{"compound": "single Pt adatom at an A step (with a square microfacet) of Pd(111)", "method": "RPBE", "remark": "the same calculation in r2SCAN+rVV10 missed its lab check on metal adatoms; the adatom is metastable, as it's lower once it enters or rearranges the surface; the slab's magnetism may be an artefact", "E_ads(step foot) relative to the gas-phase atom (negative = exothermic) [eV]": -4.253}